First-principles data

1. Ba2 O5 Y2 (space group C2/m, #12): HSE calculated electronic band gap 4.3 eV
2. Al1 Cs1 Cu1 F6 (space group Imma, #74): r2SCAN+U absolute value of eQV_zz/h at the copper nucleus 161 MHz, highest zero-field quadrupole resonance frequency of the Cu nuclei 80.6 MHz, principal EFG component V$_{zz}$ at the Al site 1.67 ×10²¹ V/m², electric field gradient asymmetry η at the aluminum nucleus 0.04, absolute value of eQV_zz/h at the aluminum nucleus 5.91 MHz, highest zero-field quadrupole resonance frequency of the Al nuclei 1.77 MHz